GGA-PBEsol run on IrSe2 (P42/mnm) finished: formation energy = -0.07 eV/atom
DFT-LDA run on ilmenite-type MgGeO3 (R-3) finished: formation energy = -2.51 eV/atom [expt.: MgGeO3 (phase not stated): formation enthalpy -1208.3 kJ/mol, or -2.5046 eV/atom (298 K)]
PET-OMAD-S (machine-learned potential) run on HgZnSe2 (R3m) finished: formation energy = -0.41 eV/atom
r²SCAN run on W3Nb (Pm-3m) finished: formation energy = 0.55 eV/atom
PET-OMAD-S (machine-learned potential) run on MoSiC2 (P63mc) finished: formation energy = 0.27 eV/atom
DFT-LDA run on SnHgS2 (P-4m2) finished: formation energy = -0.19 eV/atom
r²SCAN+rVV10 run on W2PtAl5 (P4/mmm) (remark: doubtful: it includes the strain energy of another functional's geometry) finished: formation energy = -0.18 eV/atom
revPBE run on AlBNAs (R3m) finished: formation energy = -0.49 eV/atom